Computed values

Calculations on F_O in α-quartz SiO₂ with DD-RSH-CAM (remark: this method missed its lab check) yield a highest stable charge q of 1 e and a minimum stable charge state of -1 e.

With HSE06 ΔSCF on r2SCAN geometries, we obtain for an O atom (of a hydroxyl; neighbours In at 2.17 Å (which has 6 O), In at 2.17 Å (6 O); H at 0.973 Å; 0.97 Å from the defect) at interstitial H (charge +1; as a hydroxyl; nearest metals In at 2.4 Å, In at 2.6 Å, Ga at 2.9 Å, Ga at 3.0 Å and Zn at 3.2 Å) in amorphous InGaZnO4 of low density (5.24 g/cm³) (remark: a learned potential made the glass; without the cell's charged background, about 0.2 eV higher per unit of positive charge) an O 1s binding energy relative to the average for oxygen in the defect-free film of 1.46 eV.